{"compound": "Cd3ZnS2Te2", "space_group": "Pmm2", "method": "PET-MAD-S 1.6 (machine-learned potential)", "enthalpy of formation [eV atom⁻¹]": -0.68}
{"compound": "Al5Ni2Zr", "space_group": "I4/mmm, No. 139", "method": "MACE-MPA-0 (machine-learned potential)", "enthalpy of formation [eV atom⁻¹]": -0.59}
{"compound": "Ti2Ir3CuSi4", "space_group": "P-4m2", "method": "PBEsol", "enthalpy of formation [eV atom⁻¹]": -0.64}
{"compound": "HgCdTe2", "space_group": "R3m", "method": "PET-OMat-S (machine-learned potential)", "enthalpy of formation [eV atom⁻¹]": -0.31}
{"compound": "Ag2BaC2O6", "space_group": "P-3, No. 147", "method": "rev-vdW-DF2", "enthalpy of formation [eV atom⁻¹]": -1.47}
{"compound": "Hf3PdCoPtAl3", "space_group": "P-6", "method": "r²SCAN", "enthalpy of formation [eV atom⁻¹]": -0.82}
{"compound": "CrMn2S6", "space_group": "C2/m, No. 12", "method": "mBEEF", "remark": "doubtful: it includes the strain energy of another functional's geometry", "enthalpy of formation [eV atom⁻¹]": -0.63}
{"compound": "MgPb2ZnTe4", "space_group": "Pmm2", "method": "HSE06", "enthalpy of formation [eV atom⁻¹]": -0.48}